Simulation summary

Task: estimate the HISS result for trigonal Al$_2$In$_4$AsSb$_5$ (space group P3m1, trigonal) (-2% biaxial strain in the (0001) plane).
Answer: calculated electronic band gap 0.62 eV

Task: estimate the HSE06 result for monoclinic ordered Sr$_{0.5}$Ca$_{0.5}$O$_2$ (space group C2, monoclinic).
Answer: calculated electronic band gap 5.10 eV